Computed values

Crystal & Case & Functional & Remark & Shift of the vacuum level by the adsorbate (relative to the adsorbate-free surface) [eV] \\
\hline
surface-hydroxylated m-HfO2(-111) (2.3 OH_t and 2.3 OH_br per nm²) & intact adsorbed SiH3Cl, surface coverage 0.76 nm⁻² & r2SCAN on r2SCAN+rVV10 geometries & partly dissociated, with a bond stretched by over 18%; at best metastable, as a reacted form is lower & 0.20 \\
α-cristobalite SiO2(101) with 4.9 OCH3 per nm² & reacted atomic O (turned into OH (with H from the slab, on C)), coverage 0.61 per nm² & r2SCAN on r2SCAN+rVV10 geometries & other products may be lower & 0.28 \\
chlorinated α-Al2O3(0001) surface with 5.1 nm⁻² terminal Cl and 5.1 nm⁻² bridging OH & adsorbed product of the step O-H* + SiH3(NiPr2) → O-SiH3* + HNiPr2, surface coverage 0.73 nm⁻² & r2SCAN on r2SCAN+rVV10 geometries & the product may have lower forms & 0.02 \\
Si(100)-(2×1), with one F on each dimer atom & reacted Si(OEt)4 (split into C6H15FO3Si (with F from the slab, with no bond to the surface) and C2H5O (on Si)), coverage 0.85 per nm² & r2SCAN on r2SCAN+rVV10 geometries & other products may be lower & -0.76 \\
surface-hydroxylated m-ZrO2(-111) (4.5 OH_br/nm²) & adsorbed product of the step O-H* + Ti(NMe2)4 → O-Ti(NMe2)3* + HNMe2, surface coverage 0.75 nm⁻² & r2SCAN on r2SCAN+rVV10 geometries & the product may have lower forms & -0.29 \\